Simulation summary

initially bare hexagonal La2O3(0001), after adsorbing 0.8 HCl per nm², reaction HCl(g) → HCl(surface, split or whole), 1.20 nm² cell by rev-vdW-DF2//r2SCAN+rVV10 (remark: not checked against measurements) -> mean energy of reaction for building up this coverage from zero -1.71 eV
N2O(ads) → N2(ads) + O(ads) on Rh(111) at a CH2CHCH2 precoverage of 3.0 nm⁻², slab area 1.01 × 10⁻¹⁴ cm² per cell by optB88-vdW//rev-vdW-DF2 (remark: the same calculation in rev-vdW-DF2 missed its lab check on clean surfaces' barriers; no saddle was found on the path; the top lies below the separated reactants or products) -> energy of the highest point on the proposed path relative to the adsorbed reactant -0.01 eV, energy of the highest point on the proposed reaction path with respect to the isolated adsorbed products 2.35 eV, top of the proposed energy profile, with the gas-phase reactant as the zero of energy -0.81 eV, shift in the gas-referenced energy maximum of the proposed path relative to the clean surface -0.34 eV
gaseous InCl3(OH2), name: aquatrichloroindium by binary-encounter-Bethe (BEB) theory on G0W0 levels//ωB97X-D3(BJ) (remark: not checked against measurements) -> total electron ionization cross section at 100 eV 15.9 Å², total electron ionization cross section at 200 eV 12.8 Å², total electron ionization cross section at 500 eV 7.66 Å², total electron ionization cross section at 1000 eV 4.69 Å²
diamond(111), with one H on each top C atom, recoil ejection of C from the surface, θ = 0° kick along the outward normal to C, anchored by 4 C-C bonds, 1.59 Å below the highest atom, 0.88 nm² cell, 0 K by r2SCAN meta-GGA -> ⟨d(C-C)⟩ to the surface before the kick 1.54 angstrom
bare TiN(100), Ti atom (in C9H21O3Ti; bonded to 3 O, and to N of the surface) of the adsorbed product of the step Ti(OiPr)4 → Ti(OiPr)3* + OiPr*, coverage 0.86 per nm² by r2SCAN ΔSCF on r2SCAN+rVV10 geometries (remark: its lab check passed, but had no case like this; not fully relaxed in its magnetic state; the product may have lower forms; less sure for a transition metal in a compound) -> E_B(Ti 2p3/2) − E_B(substrate Ti 2p3/2) -0.02 eV, Ti 2p3/2 initial-state shift vs. the substrate line 0.05 eV, final-state term of ΔE_B(Ti 2p3/2) relative to the substrate peak -0.07 eV
4H-silicon carbide, Be atom occupying a C lattice site, 4H polytype, charge -1, spin 1/2, on the quasi-cubic site of C, about Cs symmetry, nucleus: C with 4 Si at 1.88 to 1.92 Å, 3.08 Å from the atom with the most spin, mean of 2 alike by HSE06 hybrid DFT -> A_iso(¹³C) 27.6 MHz, ¹³C anisotropic hyperfine parameter b (A∥ = a + 2b) 8.46 MHz, integrated spin magnetization in the atom's Voronoi volume 0.080 electrons, integrated s spin density inside the atomic PAW sphere 0.005 electrons, p-projected spin magnetization within the atom's PAW sphere 0.045 electrons
amorphous In-Ga-Zn oxide (In:Ga:Zn = 1:4:1), O atom (neighbours Ga at 1.80 Å (which has 4 O), Ga at 1.94 Å (4 O), Zn at 1.97 Å (5 O)), defect-free, quenched sample 2, 1 eV broadening, energy scale calibrated to ZnO's measured peak by LAK with a full core hole on r2SCAN geometries (remark: not checked against measurements; a learned potential made the glass) -> absolute height of the 1st of 3 peaks in the oxygen K-edge absorption spectrum 1.01 Mb, O K-edge XANES peak height (absolute cross section, 2nd of 3 peaks) 0.85 Mb, O K-edge absorption cross section at the 3rd of 3 peaks 0.41 Mb
initially bare Si(111), with adatoms and rest atoms (2×2), after adsorbing 1.3 F per nm², 1.53 nm² cell by r2SCAN+rVV10 -> N_broken (back bonds, per cell) 0